Simulation summary

Task: estimate the harmonic transition-state theory on r2SCAN+rVV10//rev-vdW-DF2 result for Ir(acac)3* → Ir(acac)2* + acac* on Al-precovered Ir(111) (11.2 Al/nm²) (1.61 nm² cell, acac: acetylacetonate) (remark: the same calculation in rev-vdW-DF2 missed its lab check on clean surfaces' barriers; the surface itself rearranges; the layer rearranges into a higher form than its reference, and a lower one may exist; the search may have missed a lower arrangement of the layer; DFT didn't follow the whole path; may be too fast, as any rise to the separated fragments isn't counted).
Answer: log10 of the forward rate constant in s⁻¹ at 200 °C 8.1, log10 of the forward rate constant in s⁻¹ at 300 °C 9.0, log10 of the forward rate constant in s⁻¹ at 400 °C 9.6 and log₁₀ of the surface reaction probability per collision from the gas phase at 300 °C 0.0